{"formula": "Ti₂IrRh₉ intermetallic", "sg": "P4/mmm", "case": "neutral rhodium vacancy defect (v(Rh)) (site 2 of 4), 48-atom supercell, referenced to the pure elements", "xc": "r2SCAN meta-GGA", "formation energy E_f [eV]": 2.78}
{"formula": "CaMgAuAl intermetallic", "sg": "C2/m", "case": "(110) surface plane, 8.1 Å thick", "xc": "TASK", "N(E) within ~0.2 eV of E_F [states/eV per atom]": 0.563}
{"formula": "AgNb3O8", "sg": "Cm", "case": "S substituting for O (site 7 of 8), 1 in 24", "xc": "MACE-MPA-0+D3(BJ) (machine-learned potential)", "ΔE_sub [eV]": 3.80}
{"formula": "Mg3Ni2O6", "sg": "I4/mmm", "xc": "DFT (PBEsol)", "total magnetic moment per atom [μB per atom]": 0.14}
{"formula": "Mn₂CoAl intermetallic", "sg": "F4̄3m", "case": "copper atom occupying a cobalt lattice site (Cu(Co)), with 25% copper", "xc": "DFT (PBEsol)", "remark": "doubtful: the moment doesn't fit the electron count, so bands are partly filled on this k-mesh", "theoretical occupied-unoccupied gap [eV]": 0.000}
{"formula": "indium lead bromide (In₂PbBr₆)", "sg": "R3", "xc": "HSE12", "theoretical width of the largest electronic gap close to E_F [eV]": 3.317, "theoretical occupied-unoccupied gap [eV]": 3.317}
{"formula": "barium iridium phosphide (BaIr₈P₄)", "sg": "P1̄", "case": "arsenic atom occupying a phosphorus lattice site (As(P)), 1 out of 8", "xc": "PET-OMat-S (machine-learned potential)", "ΔE_sub [eV]": 1.03}
{"formula": "Ni4CuAl3", "sg": "P4/mmm", "case": "(110) surface, 10.2 Å film", "xc": "mBEEF", "work function Φ [eV]": 4.91}